DFT results

Ir4Mo5Ni in P4/mmm was studied in PBEsol, where its average volume per atom equals 14.2 A^3/atom.
Within PBEsol, the (110) surface of Fe2Ir3Zn in P4/mmm (7.6 Å thick film) is found to have a density of states within about 0.2 eV of the Fermi energy of 1.172 states/eV per atom, a spin polarization near the Fermi level of -4.67 % and a maximum local spin moment of 2.649 μ_B.
The (10-10) surface of Ga3Pt2Sc3 in P-62m (18.3 Å thick film) was studied in r2SCAN, where its mean nearest-neighbour distance equals 2.716 Å, its height difference between the highest and lowest nuclei in the film equals 16.60 Å and its shortest nearest-neighbor distance equals 2.665 Å.
Titanium replacing niobium in FeNb6Sn in Pm-3 (substitution level 1/24) was studied in optPBE-vdW (remark: doubtful: it includes the strain energy of another functional's geometry), where its ΔE_sub equals -0.37 eV.
Boron replacing copper in T′-phase lanthanum cuprate (substitution level 1/5) was studied in MACE-MPA-0 (machine-learned potential), where its ΔE_sub equals -4.16 eV.
The (10-10) surface of Y3IrAu2In3 in P-62m (19.8 Å film) was studied in r2SCAN, where its work function φ equals 3.46 eV.
The (100) surface of Ag3AlLa in I4mm (8.6 Å thick film) was studied in HSEsol, where its computed bandgap energy equals 0.00 eV.
Silver replacing zinc in Mg2O3Zn in P-3m1 (substitution level 1/4) was studied in HSE06@PBE, where its computed widest gap in the density of states around EF equals 1.627 eV, its computed energy separation between the highest filled and lowest empty states equals 1.399 eV, its net magnetic moment of the simulation cell (spin only) equals 1 μ_B and its maximum local spin moment equals 0.439 μ_B.
InGa5N3PAs2 in Cm was studied in PBEsol, where its average volume per atom equals 17.0 A^3/atom.
Within r2SCAN+rVV10, neutral platinum on the nickel site (next to 4 Fe, 3 Mn, 4 Ni and 1 Pt) in Fe2MnNi5Pt2 in C2/m (30-atom supercell) is found to have a density of states within about 0.4 eV of the Fermi energy of 0.559 states/eV per atom, a spin polarization near the Fermi level of -45.91 %, a net magnetic moment of the simulation cell (spin only) of 43.39 μ_B and a maximum local spin moment of 3.718 μ_B.
Neutral ruthenium on the palladium site in PdRuSi4 in R-3m (24-atom supercell) was studied in PBEsol, where its density of states within about 0.4 eV of the Fermi energy equals 0.463 states/eV per atom.
Neutral copper in an interstitial position in C3MoSi2 in P63mc (48-atom supercell) was studied in PBEsol, where its density of states within about 0.4 eV of the Fermi energy equals 0.335 states/eV per atom.
A 2D sheet of S2SnTe2Zr in Pm (1L) was studied in r2SCAN+D3(BJ), where its heat of formation equals -0.78 eV/atom.
Ag2Li3O4 in C2/m was studied in AM05, where its average volume per atom equals 11.1 A^3/atom.
A (110) surface slab of CaMgY2 (roughly 8 angstroms thick, using the ordered phase's crystallographic axes, outermost calcium atoms replaced by strontium) was studied in r2SCAN, where its density of states within about 0.2 eV of the Fermi energy equals 1.434 states/eV per atom.
The (001) surface of BNi2Pd in Cmcm (6.6 Å thick film) was studied in r2SCAN, where its specific surface energy equals 2.18 J/m².